Computed values

Compound	Case	Method	Remark	Result
freestanding (001)-oriented HfO2 thin film 6 cation layers thick, cut from the ferroelectric orthorhombic Pca2_1 phase	polar axis: c, cell area: 26 Å², HCl uptake: 1 per face per cell, face labels: as-cut polarization	r2SCAN+rVV10	not checked against measurements; the film left that phase as it relaxed, and what it became depends on the search	mean bond length of O bound to 4 cations (at the polarization's positive face) 2.19 Å; mean Bader charge of O bound to 4 cations (at the polarization's positive face) -1.35 e; mean bond length of OH bound to 2 cations (at the polarization's positive face) 2.13 Å; mean Bader charge of OH bound to 2 cations (at the polarization's positive face) -0.70 e
a free-standing (111) film of 5 cation layers cut from polar orthorhombic (Pca21) ZrO2	polar axis c, with 1 HCl taken up on each face per 46 Å² cell	r2SCAN+rVV10	not checked against measurements; it may have no barrier to the lower form; only metastable	mean bond length of O bound to 4 cations (at the polarization's positive face) 2.21 Å; mean Bader charge of O bound to 4 cations (at the polarization's positive face) -1.38 e; mean bond length of OH bound to 2 cations (at the polarization's positive face) 2.23 Å; mean Bader charge of OH bound to 2 cations (at the polarization's positive face) -0.68 e
unsupported 6-cation-layer Hf0.5Zr0.5O2 (001) slab cleaved from the monoclinic P21/c phase	alternating Hf and Zr planes, 2 O replaced by NH per 27 Å² cell on each surface	r2SCAN+rVV10	not checked against measurements; sensitive to the arrangement of H	mean bond length of O bound to 4 cations (at the face with the higher vacuum level) 2.24 Å; mean Bader charge of O bound to 4 cations (at the face with the higher vacuum level) -1.37 e